We ran PBEsol on the (11-20) surface of ZrTiN2 [P-6m2] (4.6 Å film) and found that its N(E) within ~0.2 eV of EF is 0.675 states/eV per atom.
We ran PBEsol on the (11-20) surface plane of hexagonal InGa3C3 [P-6m2] (3.4 Å film) and found that its mean NN distance is 1.984 Å, its distance between the top and bottom atomic planes of the slab is 1.907 Å and its separation of the closest pair of atoms is 1.960 Å.